crystal  method  remark  result
doubly H-occupied O vacancy in amorphous indium gallium zinc oxide (In:Ga:Zn = 1:3:6)  HSE06  a learned potential made the glass; not checked against measurements; a larger cell would probably lower r2SCAN's barrier at some sites  standard deviation over sites of the lowest single-hop barrier (charge 0, from two H on metals to H2) 0.36 eV
interstitial fluorine in amorphous Ga2O3  DD-PBE0  a learned potential made the glass; not checked against measurements; a lower hop is often missed; one hop doesn't show how mobile it is  standard deviation over sites of the lowest single-hop barrier (charge -1, F moves to another place) 0.46 eV
interstitial H in amorphous In-Ta-O with an In/Ta atomic ratio of 5/1  DD-PBE0  a learned potential made the glass; not checked against measurements  standard deviation over sites of the lowest single-hop barrier (charge +1, the proton moves to another O) 0.25 eV
one F atom replacing one O atom in amorphous In-Ga-Zn oxide (In:Ga:Zn atomic ratio 1:1:2)  HISS  a learned potential made the glass; not checked against measurements; a lower hop is often missed; one hop doesn't show how mobile it is; the sites that gave a value needn't be typical  standard deviation over sites of the lowest single-hop barrier (charge +1, F moves to another place) 0.46 eV
F dopant at the O site of amorphous Ga-Zn-O with cation ratio Ga:Zn = 1:1  r2SCAN  a learned potential made the glass; not checked against measurements; a lower hop is often missed; one hop doesn't show how mobile it is  standard deviation over sites of the lowest single-hop barrier (charge +1, F moves to another place) 0.42 eV
interstitial O in amorphous Ga-Zn-O with an Ga/Zn atomic ratio of 1/2  HSE06 (relaxed in HSE06)  a learned potential made the glass; not checked against measurements; it may sooner change its charge at some sites; a lower hop is often missed  standard deviation over sites of the lowest single-hop barrier (charge -2, the spare oxide ion moves on) 0.35 eV
interstitial H in amorphous In2O3 (in cells of 150 atoms)  DD-PBE0  a learned potential made the glass; not checked against measurements; in r2SCAN it would probably ionise first at most sites; a larger cell would probably lower r2SCAN's barrier at most sites  standard deviation over sites of the lowest single-hop barrier (charge -1, H moves among the metals) 0.33 eV
one F atom replacing one O atom in amorphous In-Ga-Zn oxide (In:Ga:Zn atomic ratio 3:1:1)  HSE06 (relaxed in HSE06)  a learned potential made the glass; not checked against measurements; a lower hop is often missed; one hop doesn't show how mobile it is  standard deviation over sites of the lowest single-hop barrier (charge +1, F moves to another place) 0.70 eV